Calculated properties

Q: What does GFN1-xTB (tight binding) give for GeSi7 (space group #25)?
A: The volume is 22 Å³/atom.

Q: What does DFT (PBEsol) give for Ga3AlAs4 (space group #160)?
A: The volume is 23 Å³/atom.

Task: estimate the MACE-MPA-0 (machine-learned potential) result for Zr2CSi (space group R-3m) (at 2 GPa).
Answer: volume 16 Å³/atom

Task: estimate the DFT-LDA result for Cd2Zn3S3Se2 (space group #160) (-3% strain applied along the [0001] axis).
Answer: volume 22 Å³/atom